Ba2Sr2AsBiO [Imm2] by PBEsol (remark: doubtful) -> static k value 29
AuLiH2 [R-3m], -2% uniaxial strain along [11-20] by PBEsol+D3 (remark: without LO-TO splitting) -> maximum zone-center phonon frequency (no LO-TO splitting) 2030 cm^-1
Sn3ZrS7Se [P3m1], +3.38% shear strain between [11-20] and [1-100] by r²SCAN+D3(BJ) -> E_strained − E_unstrained 4.201 meV/atom, tangential stress 1.708 GPa
Ta2WNbC4 [Cmmm] by PBEsol -> mean atomic volume 11 A^3/atom